PdPt4Te8 (space group R-3m)
functional: r²SCAN+rVV10
D(E_F) with spin-orbit interaction: 0.43 per eV per atom